With r2SCAN, we obtain for diffusion of interstitial B in orthorhombic titanium disilicide (TiSi2) [Cmcm] (B displacing Si from its site, rate-limiting saddle for in-plane diffusion in (010), 3 Si and 3 Ti neighbours, host Si pushed off ideal sites) a shortest B-Si distance of 1.90 Å, a shortest B-Ti distance of 2.03 Å, a distance of B from the nearest ideal Si site (a vacated one) of 1.19 Å and a length of B's hop of 1.49 Å.